Calculated properties

When an In atom (bonded to 5 O at 2.05 to 2.21 Å) in InGaZnO4 (amorphous, low density, 4.75 g/cm³) (defect-free, quenched sample 1) is calculated with r²SCAN (remark: such values missed their lab check, which had only other elements; a learned potential made the glass), the nuclear quadrupole interaction constant C_Q(¹¹⁵In) is 306 MHz and the quadrupolar asymmetry parameter ηQ is 0.80.